Simulation summary

With HSE06 hybrid DFT, we obtain for the complex formed by an O monovacancy and Nb replacing Hf (V(O)–Nb(Hf)) in monoclinic HfO2 in P21/c, no. 14 (3-fold Hf-coordinated O site, mean distance 2.08 Å, total magnetic moment 0 μB for q = +3 and 1 μB for q = +2) (remark: the pair isn't bound at some charges) a (3+/2+) charge transition level above the VBM of 3.07 eV and a (3+/2+) charge transition level below the CBM of 2.65 eV. Calculations on Al in an interstitial position (Al(i)) in anatase (TiO2) with HSE06 + a hydrogenic model with r²SCAN's band mass (remark: a lower state may be missing; the host's gap is unsure; this method missed its lab check) yield a (3+/2+) charge transition level above the VBM of 3.64 eV, a (3+/2+) charge transition level below the CBM of 0.04 eV, a (2+/+) charge transition level above the VBM of 3.67 eV, a (2+/+) charge transition level below the CBM of 0.02 eV, a (+/0) charge transition level above the VBM of 3.68 eV and a (+/0) charge transition level below the CBM of 0.00 eV. With r²SCAN with HSE06 band edges, we obtain for Ag on Si's site in alpha-quartz SiO2 in P3221 (remark: less sure for a partly filled d or f shell; the host's gap may be too narrow) a (2+/0) charge transition level above the VBM of 1.16 eV, a (2+/0) charge transition level below the CBM of 6.63 eV, a (0/-) charge transition level above the VBM of 2.70 eV and a (0/-) charge transition level below the CBM of 5.09 eV. With HSE06 hybrid DFT, we obtain for K on Zn's site in ZnInGaO4 in R3m (remark: a lower state may be missing; a charge may not be stable; the carriers may be the host's own; the host's gap may be too narrow; not checked against measurements) a (+/0) charge transition level above the VBM of 0.02 eV and a (+/0) charge transition level below the CBM of 3.02 eV. Calculations on C adatom on a freestanding 2H-WSe2 monolayer with r²SCAN+rVV10 (remark: the same atoms are lower as another defect; such values missed their lab check) yield a (2+/+) charge transition level above the VBM of -0.23 eV, a (2+/+) charge transition level below the CBM of 1.93 eV, a (+2/+1) charge transition level relative to the vacuum level of -5.57 eV, a (+/0) charge transition level above the VBM of 0.63 eV, a (+/0) charge transition level below the CBM of 1.07 eV and a (+1/0) charge transition level relative to the vacuum level of -4.71 eV. With r²SCAN+rVV10 with HSE06 band edges, we obtain for Ta in an interstitial position (Ta(i)) in ordered InAs0.25P0.75 in P-43m, no. 215 (ordered phase of the alloy) (remark: a lower state may be missing; spin-orbit coupling matters here, and is left out; less sure for a partly filled d or f shell; a charge may not be stable; an unsure finite-size correction) a (5+/4+) charge transition level above the VBM of 0.22 eV and a (5+/4+) charge transition level below the CBM of 0.93 eV. Calculations on Ga replacing Mg (Ga(Mg)) in normal spinel MgAl2O4 with DD-RSH-CAM (remark: a lower state may be missing; the host's gap may be too wide; this method missed its lab check) yield a (+/-) charge transition level above the VBM of 8.04 eV and a (+/-) charge transition level below the CBM of 1.19 eV. Calculations on Mo in an interstitial position (Mo(i)) in zinc-blende AlSb with G0W0@r²SCAN + r²SCAN+rVV10 relaxation energies (remark: a lower state may be missing; spin-orbit coupling matters here, and is left out; less sure for a partly filled d or f shell; not converged with the cell's size; not checked against measurements) yield a (+/0) charge transition level above the VBM of 0.62 eV. Calculations on W in an interstitial position (W(i)) in anosovite-type Ta3N5 with DD-RSH-CAM (remark: a lower state may be missing; spin-orbit coupling matters here, and is left out; less sure for a partly filled d or f shell; an unsure finite-size correction; this method missed its lab check) yield a (6+/4+) charge transition level above the VBM of 1.20 eV and a (6+/4+) charge transition level below the CBM of 1.10 eV. Calculations on Mg interstitial in a-GeO2 (averaged over the lowest-energy site in each cell) with DD-PBE0 on r²SCAN geometries (remark: not checked against measurements; a learned potential made the glass; a charge between them is left out, as it didn't stay on the guest) yield a (2+/0) charge transition level above the VBM of 4.70 eV. Calculations on Ru replacing Ti (Ru(Ti)) in tetragonal perovskite PbTiO3 with DD-RSH-CAM (remark: less sure for a partly filled d or f shell; a charge may not be stable) yield a (2-/4-) charge transition level above the VBM of 3.73 eV and a (2-/4-) charge transition level below the CBM of 0.15 eV. With DD-RSH-CAM, we obtain for Nb replacing Al (Nb(Al)) in wurtzite AlN (remark: less sure for a partly filled d or f shell) a (2+/+) charge transition level above the VBM of 3.27 eV, a (2+/+) charge transition level below the CBM of 3.13 eV, a (+/0) charge transition level above the VBM of 4.05 eV, a (+/0) charge transition level below the CBM of 2.34 eV, a (0/-) charge transition level above the VBM of 5.74 eV and a (0/-) charge transition level below the CBM of 0.65 eV. With DD-r²SCAN, we obtain for interstitial O (O(i)) in sapphire (Al2O3) (net magnetization 2 μB (q = +2), 1 μB (q = +1)) (remark: the same atoms are lower as another defect; the spin is unsure) a (2+/+) charge transition level above the VBM of 1.07 eV and a (2+/+) charge transition level below the CBM of 9.08 eV. With HISS, we obtain for a La monovacancy (V(La)) in hexagonal La2O3 (total spin moment of 0 μB in the -1 charge state and 1 μB in the -2 charge state, with a metastable structure in the -2 charge state) (remark: one charge is never the lowest (negative U); this method missed its lab check) a (-/2-) charge transition level above the VBM of 2.72 eV and a (-/2-) charge transition level below the CBM of 3.17 eV. Calculations on an extra Ni atom in hydrogenated amorphous silicon nitride (SiN:H) with 20% H (mean over cells' lowest sites) with DD-PBE0 on r²SCAN geometries (remark: not checked against measurements; the glass is a bond-switching model; the guest binds to a flaw of the glass in some cells) yield a (2+/+) charge transition level above the VBM of 1.89 eV and a (0/-) charge transition level above the VBM of 3.56 eV. Calculations on an added aluminum atom in sp²-hybridized amorphous BN (averaged over the lowest-energy site in each cell) with r2SCAN meta-GGA (remark: not checked against measurements; the glass is a bond-switching model; a charge between them is left out, as it didn't stay on the guest; inside a band) yield a (3+/+) charge transition level above the VBM of -0.74 eV. Calculations on interstitial Mn in diamond cubic Si in Fd-3m with DD-RSH-CAM (remark: a lower state may be missing; a less sure level; may be too deep; less sure for a partly filled d or f shell; this method missed its lab check) yield a (2+/+) charge transition level above the VBM of 0.69 eV, a (2+/+) charge transition level below the CBM of 0.40 eV, a (+/0) charge transition level above the VBM of 1.09 eV and a (+/0) charge transition level below the CBM of 0.00 eV. In experiments on Si (Fd-3m), the defect level above the valence band is 0.25 eV (for Mn, double donor (+/++), interstitial), the defect level above the valence band is 0.25 eV (for Mn, double donor, +/++, interstitial), the defect level above the valence band is 0.75 eV (for Mn, donor (0/+), interstitial) and the defect level below the conduction band is 0.42 eV (for Mn, donor 0/+, interstitial). With rev-vdW-DF2, we obtain for fluorine ad-atom on a free-standing SnO sheet one layer thick (remark: one charge is never the lowest in HSE06 (negative U); such values missed their lab check) a (+/0) charge transition level above the VBM of 1.20 eV, a (+/0) charge transition level below the CBM of 1.84 eV, a (+1/0) charge transition level relative to the vacuum level of -4.38 eV, a (0/-) charge transition level above the VBM of 0.69 eV, a (0/-) charge transition level below the CBM of 2.36 eV and a (0/-1) charge transition level relative to the vacuum level of -4.90 eV. Calculations on Na replacing Ga (Na(Ga)) in wurtzite GaN with HSE06 hybrid DFT (remark: the host's gap may be too narrow) yield a (+/0) charge transition level above the VBM of 0.56 eV, a (+/0) charge transition level below the CBM of 2.65 eV, a (0/-) charge transition level above the VBM of 0.85 eV, a (0/-) charge transition level below the CBM of 2.37 eV, a (-/2-) charge transition level above the VBM of 1.17 eV and a (-/2-) charge transition level below the CBM of 2.04 eV. Calculations on intralayer Co interstitial in free-standing monolayer 2H-MoTe2 with rev-vdW-DF2 (remark: such values missed their lab check) yield a (2+/+) charge transition level above the VBM of -0.69 eV, a (2+/+) charge transition level below the CBM of 1.80 eV, a (+2/+1) charge transition level relative to the vacuum level of -5.77 eV, a (+/0) charge transition level above the VBM of 0.04 eV, a (+/0) charge transition level below the CBM of 1.06 eV and a (+1/0) charge transition level relative to the vacuum level of -5.04 eV. Calculations on C on N's site in BN in F-43m (in its lowest form at each charge) with DD-r²SCAN (remark: not checked against measurements) yield a (0/-) charge transition level above the VBM of 1.38 eV, a pressure coefficient of the (0/-1) transition level relative to the valence band maximum of 0 meV/GPa and a d(EC − ET)/dp, 0/-1 level of 4 meV/GPa. Calculations on Cu interstitial in a-Al2SiO5 (averaged over the lowest-energy site in each cell) with HSE06 on r²SCAN geometries (remark: not checked against measurements; a learned potential made the glass) yield a (2+/+) charge transition level above the VBM of 1.52 eV and a (+/-) charge transition level above the VBM of 4.32 eV. Calculations on an extra Ru atom in porous organosilicate glass (SiCOH) with two methyl groups to three Si (mean over cells' lowest sites) with PBEsol on r²SCAN geometries (remark: not checked against measurements; the glass is a bond-switching model) yield a (0/-) charge transition level above the VBM of 4.65 eV. Calculations on Cl on an outer site of N in free-standing monolayer MoSi2N4 with dielectric-dependent range-separated hybrid r²SCAN (remark: no stable state was found at the charge between them; an unsure charge correction; such values missed their lab check) yield a (2+/0) charge transition level above the VBM of 0.11 eV, a (2+/0) charge transition level below the CBM of 2.74 eV and a (+2/0) charge transition level relative to the vacuum level of -5.92 eV. With r²SCAN+rVV10, we obtain for vanadium on W's site in free-standing monolayer WS2 (2H) under 2% biaxial compression (remark: such values missed their lab check) a (0/-) charge transition level above the VBM of 0.55 eV, a (0/-) charge transition level below the CBM of 1.56 eV and a (0/-1) charge transition level relative to the vacuum level of -5.31 eV. With HSE06 hybrid DFT, we obtain for interstitial Si (Si(i)) in beta-Si3N4 (net magnetization 1 μB (q = -1), 0 μB (q = -2)) a (-/2-) charge transition level above the VBM of 4.58 eV and a (-/2-) charge transition level below the CBM of 1.19 eV. Calculations on Ge substitutional at the S site of freestanding single-layer 2H-MoS2 with r²SCAN+rVV10 (remark: such values missed their lab check) yield a (+/0) charge transition level above the VBM of -0.04 eV, a (+/0) charge transition level below the CBM of 1.80 eV, a (+1/0) charge transition level relative to the vacuum level of -6.20 eV, a (0/-) charge transition level above the VBM of 1.05 eV, a (0/-) charge transition level below the CBM of 0.72 eV and a (0/-1) charge transition level relative to the vacuum level of -5.11 eV. With DD-RSH-CAM, we obtain for Ga replacing Ti (Ga(Ti)) in rhombohedral BaTiO3 (remark: a charge may not be stable; the carriers may be the host's own; this method missed its lab check) a (+/0) charge transition level above the VBM of 1.29 eV and a (+/0) charge transition level below the CBM of 4.02 eV. Calculations on the complex formed by a C monovacancy and Ti replacing Si (V(C)–Ti(Si)) in 4H-SiC (on a hexagonal C lattice site and a quasi-cubic Si lattice site, total spin moment 1 μB in the +1 charge state and 0 μB in the 0 charge state) with HISS (remark: the spin is unsure; this method missed its lab check) yield a (+/0) charge transition level above the VBM of 1.70 eV and a (+/0) charge transition level below the CBM of 1.98 eV. Calculations on interstitial Zn in rhombohedral YOF in R-3m with r²SCAN with HSE06 band edges (remark: a lower state may be missing; the host's gap may be too narrow) yield a (2+/0) charge transition level above the VBM of 4.51 eV and a (2+/0) charge transition level below the CBM of 2.13 eV. Calculations on W replacing Ga (W(Ga)) in ordered Ga0.125Al0.875N in Cm, no. 8 (ordered phase of the alloy) with HSE06 hybrid DFT (remark: spin-orbit coupling matters here, and is left out; less sure for a partly filled d or f shell; the host's gap may be too narrow) yield a (0/-) charge transition level above the VBM of 4.65 eV and a (0/-) charge transition level below the CBM of 0.58 eV. Calculations on Sn-substitutional Bi in freestanding ML 1T-SnSe2 with r²SCAN+rVV10 + SOC (remark: such values missed their lab check) yield a (0/-) charge transition level above the VBM of 0.53 eV, a (0/-) charge transition level below the CBM of 0.55 eV and a (0/-1) charge transition level relative to the vacuum level of -5.77 eV.